First-principles data

Calculations on ThCuAsO (space group P4/nmm, No. 129) with HSE06 with spin-orbit coupling yield an inversion energy by HSE06 (negative if inverted) of -0.04 eV, a band gap by HSE06 with spin-orbit coupling of 0.00 eV and a topological band gap by HSE06 of 0.00 eV.